Relaxed structures from a DFT study of RuO4 adsorbed on bare β-Ga2O3(010)

They can include metastable forms and reference structures, such as a clean host or a free molecule. Learned potentials proposed many of the starting structures, and made any amorphous part.

A slab (Ga48O76Ru), relaxed in r2SCAN+rVV10 with the first 40 atoms held:
125
Lattice="11.595 0 0 -2.9132 11.8541 0 0 0 25" pbc="T T F"
O 1.456 0.069 5.014
O 7.253 0.069 5.014
O 1.499 3.641 5.036
O 7.296 3.641 5.036
O 4.134 3.983 5
O 9.931 3.983 5
O -1.263 7.878 5.001
O 4.535 7.878 5.001
O 1.372 8.219 5.035
O 7.17 8.219 5.035
O 1.415 11.791 5.014
O 7.213 11.791 5.014
Ga 1.415 1.8 5.404
Ga 7.213 1.8 5.404
Ga -0.049 4.481 5.366
Ga 5.748 4.481 5.366
Ga 2.92 7.38 5.366
Ga 8.718 7.38 5.366
Ga 1.456 10.06 5.404
Ga 7.253 10.06 5.404
Ga 4.34 0.983 6.488
Ga 10.137 0.983 6.488
Ga 3.006 4.064 6.47
Ga 8.803 4.064 6.47
Ga -0.135 7.796 6.471
Ga 5.663 7.796 6.471
Ga -1.469 10.877 6.488
Ga 4.329 10.877 6.488
O 0.099 5.854 6.574
O 5.896 5.854 6.574
O 2.772 6.006 6.574
O 8.57 6.006 6.574
O 0.068 2.008 6.723
O 5.866 2.008 6.723
O 2.818 2.07 6.684
O 8.616 2.07 6.684
O 0.053 9.79 6.684
O 5.85 9.79 6.684
O 2.803 9.852 6.723
O 8.6 9.852 6.723
O 4.21 4.077 8.037
O 1.475 0.018 8.082
O 4.291 0.011 8.101
O 10.07 0.021 8.105
O 1.565 3.884 8.148
O 7.39 3.884 8.123
O 10.003 4.09 8.066
O -1.298 7.761 8.058
O 4.484 7.755 8.058
O 7.113 7.971 8.105
O 4.37 11.852 8.094
Ga 7.128 1.904 8.19
Ga 0.027 4.945 8.214
Ga 5.831 4.914 8.184
Ga 2.872 6.9 8.215
Ga 8.665 6.942 8.187
O 1.336 7.97 8.155
Ga 7.332 9.96 8.245
Ga 1.321 1.919 8.258
Ga 1.543 9.958 8.273
Ga 3.083 3.973 9.546
Ga 5.682 7.818 9.537
Ga -0.117 7.861 9.546
Ga 4.282 1.007 9.626
O 5.875 1.95 9.642
O 2.77 2.079 9.627
Ga 8.844 4.064 9.562
O 0.084 9.802 9.611
O 5.901 9.775 9.615
Ga -1.444 10.844 9.582
Ga 4.366 10.809 9.611
Ga 10.069 0.985 9.656
O 0.071 1.886 9.724
O 8.551 2.094 9.68
O 2.827 5.859 9.725
O 5.857 5.898 9.706
O 8.654 5.958 9.718
O 8.531 10.003 9.728
O 0.084 5.934 9.752
O 2.721 10.031 9.772
O 4.418 7.869 11.021
O 7.395 0.02 11.106
Ga 7.093 1.897 11.069
O 4.287 3.87 11.117
O 10.051 3.986 11.108
O -1.33 7.979 11.076
O 7.177 8 11.076
O 10.021 0.039 11.239
O 7.329 3.862 11.182
O 1.476 8.062 11.196
O -1.313 11.845 11.183
O 4.309 0.151 11.291
O 1.438 3.7 11.35
Ga 5.788 4.97 11.325
Ga 2.912 6.86 11.318
Ga 8.72 6.982 11.296
Ga 7.382 9.968 11.338
Ga 0.976 1.813 11.386
Ga 0.022 4.959 11.364
Ga 1.791 10.04 11.482
Ga 8.746 4.261 12.436
Ga 0.023 7.793 12.389
Ga 5.735 7.786 12.358
Ga -1.411 10.482 12.418
Ga 2.951 4.047 12.485
Ga 4.499 1.456 12.563
O 5.893 9.601 12.643
O 6.248 1.807 12.746
Ga 4.548 10.866 12.699
Ga 9.97 1.016 12.824
O 2.864 5.801 12.774
O 5.794 6.047 12.773
O 8.68 5.989 12.799
O 0.009 6.06 12.8
O 0.15 9.645 12.754
O 8.579 9.935 12.769
O 0.027 1.654 12.936
O 2.926 10.179 12.901
O 8.82 2.546 13.12
O 3.101 2.352 13.168
O 8.456 0.265 13.753
Ru 7.551 1.891 14.595
O 7.032 3.503 14.573
O 6.273 0.935 15.143
O 8.694 1.872 15.83

A slab (Ga48O76Ru, net moment 0.3 μB), relaxed in r2SCAN+rVV10 with the first 40 atoms held:
125
Lattice="11.595 0 0 -2.9132 11.8541 0 0 0 25" pbc="T T F"
O 1.456 0.069 5.014
O 7.253 0.069 5.014
O 1.499 3.641 5.036
O 7.296 3.641 5.036
O 4.134 3.983 5
O 9.931 3.983 5
O -1.263 7.878 5.001
O 4.535 7.878 5.001
O 1.372 8.219 5.035
O 7.17 8.219 5.035
O 1.415 11.791 5.014
O 7.213 11.791 5.014
Ga 1.415 1.8 5.404
Ga 7.213 1.8 5.404
Ga -0.049 4.481 5.366
Ga 5.748 4.481 5.366
Ga 2.92 7.38 5.366
Ga 8.718 7.38 5.366
Ga 1.456 10.06 5.404
Ga 7.253 10.06 5.404
Ga 4.34 0.983 6.488
Ga 10.137 0.983 6.488
Ga 3.006 4.064 6.47
Ga 8.803 4.064 6.47
Ga -0.135 7.796 6.471
Ga 5.663 7.796 6.471
Ga -1.469 10.877 6.488
Ga 4.329 10.877 6.488
O 0.099 5.854 6.574
O 5.896 5.854 6.574
O 2.772 6.006 6.574
O 8.57 6.006 6.574
O 0.068 2.008 6.723
O 5.866 2.008 6.723
O 2.818 2.07 6.684
O 8.616 2.07 6.684
O 0.053 9.79 6.684
O 5.85 9.79 6.684
O 2.803 9.852 6.723
O 8.6 9.852 6.723
O 9.984 4.067 8.048
O -1.312 7.786 8.046
O 4.292 0.014 8.093
O 10.091 0.024 8.111
O 1.566 3.872 8.122
O 7.358 3.874 8.121
O 4.19 4.074 8.055
O 4.48 7.786 8.054
O 1.315 7.984 8.114
O 7.105 7.982 8.113
O -1.423 11.842 8.104
O 4.374 11.853 8.088
Ga 0.01 4.907 8.183
Ga 5.81 4.922 8.191
Ga 2.862 6.939 8.191
Ga 8.661 6.949 8.187
Ga 1.322 1.892 8.251
Ga 7.128 1.902 8.253
Ga 1.541 9.96 8.255
Ga 7.335 9.967 8.25
Ga 3.006 4.029 9.541
Ga 8.804 4.021 9.537
Ga -0.122 7.834 9.532
Ga 5.669 7.844 9.54
Ga 4.321 1.015 9.616
O 5.89 9.792 9.644
Ga -1.447 10.834 9.643
Ga 4.349 10.842 9.603
Ga 10.118 1.008 9.662
O 0.131 1.889 9.739
O 5.942 1.862 9.743
O 2.771 2.07 9.67
O 8.568 2.055 9.671
O 0.07 5.928 9.679
O 2.842 5.935 9.709
O 5.831 5.934 9.702
O 8.612 5.926 9.686
O 0.107 9.799 9.657
O 2.724 10.004 9.745
O 8.534 9.971 9.719
O 10.062 3.984 11.047
O -1.372 7.859 11.025
O 1.497 3.875 11.134
O 7.306 3.872 11.106
O 4.252 3.955 11.073
O 4.426 7.928 11.084
O 1.364 7.991 11.104
O 7.17 7.981 11.11
O 4.225 0.084 11.237
O -1.367 11.822 11.21
O 4.454 11.778 11.225
O 10.048 0.023 11.253
Ga 1.3 1.877 11.305
Ga 7.12 1.864 11.339
Ga 5.793 4.945 11.289
Ga -0.008 4.982 11.283
Ga 2.884 6.935 11.294
Ga 8.687 6.897 11.285
Ga 7.458 9.961 11.349
Ga 1.545 9.996 11.351
Ga 2.913 4.138 12.388
Ga 8.734 4.091 12.364
Ga 5.777 7.743 12.392
Ga -0.07 7.788 12.369
Ga 4.332 10.397 12.428
Ga 4.356 1.436 12.466
Ga 10.087 1.202 12.668
O 8.62 2.272 12.69
O 0.063 9.601 12.694
O 8.623 9.809 12.74
Ga -1.432 10.659 12.667
O 0.156 1.9 12.777
O 5.969 1.966 12.793
O 2.825 2.322 12.773
O 8.669 5.839 12.775
O 2.871 5.882 12.784
O 0.005 6.034 12.776
O 5.808 5.995 12.781
O 5.883 9.564 12.775
O 2.72 9.889 12.785
O 1.716 0.033 14.112
O 10.386 0.541 14.441
Ru 0.465 1.044 14.87
O 0.803 2.651 15.191
O 0.465 0.348 16.422
